(111) surface of silicon with one Br atop every top-layer Si atom, etch step (*Si)3SiBr + Br2(g) → (*Si)2SiBr2 + *SiBr (Br2 breaking the Si-Si back bond), 1.15 nm² slab cell; RPBE//r2SCAN+rVV10 (remark: not checked against measurements); ΔE_ads before reaction (negative if bound) 0.07 eV
F/α-cristobalite SiO2(101) at a coverage of 4.9 nm⁻², etch step (*O)3SiF + HCl(g) → (*O)2SiClF + *OH (HCl breaking the Si-O back bond), A_cell = 1.63 nm²; HSE06-D3(BJ)//r2SCAN+rVV10 with a ωB97M-V cluster correction (remark: not checked against measurements); ΔE_ads prior to reaction (< 0 when bound) -0.20 eV; reaction energy ΔE_r (product relative to isolated reactants) 0.80 eV
Cl-covered Si0.5Ge0.5(001)-2×1, coherently strained to Si (−2.0% in-plane strain), reaction H2(g) + Cl* → H* + HCl(g) (exchange with a surface group; the two bonds swap partners) at a surface Si atom, in-plane supercell area 2.36 nm²; ωB97M-V//r2SCAN+rVV10 (remark: not checked against measurements; one random arrangement of the alloy); adsorption energy of the reactant before it reacts (negative values mean binding) -0.04 eV; net reaction energy including product desorption, from separated reactants to separated products 0.72 eV; energy change from separated reactants to products still adsorbed on the surface 0.54 eV; energy of desorption of the gaseous product 0.17 eV
(0001)-oriented beta-Si3N4 with surface concentrations of 6.0 NH2/nm2 and 6.0 NH/nm2, reaction N-SiH2Cl* + NH2 → N-SiHCl* + NH3 (hydrogen abstraction by a radical; following N-H* + SiH2Cl2 → N-SiH2Cl* + HCl; the grafted Si is bonded to one NH of the surface), A_cell = 1.50 nm²; rev-vdW-DF2//r2SCAN+rVV10 (remark: not checked against measurements; no other adsorption site was searched); ΔE_ads of the pre-reaction complex (negative when bound) -0.24 eV
4H-SiC(000-1) with all other sites capped by H, reaction Al(CH3)3(g) → Al(CH3)2* + CH3* (dissociative adsorption) at two neighbouring top atoms (bare C and bare C), in-plane supercell area 0.98 nm²; HSE06-D3(BJ)//r2SCAN+rVV10 (remark: not checked against measurements; its electronic state is in doubt); adsorption energy of the reactant before it reacts (negative values mean binding) -0.76 eV
Cl-covered Ge(111), reaction SiCl2(g) + Cl* → SiCl3* (insertion in a surface bond) at a surface Ge atom, 1.25 nm² cell; RPBE//r2SCAN+rVV10 (remark: not checked against measurements); adsorption energy of the reactant before it reacts (negative values mean binding) 0.17 eV; ΔE_rxn from the separated reactants to the product -0.37 eV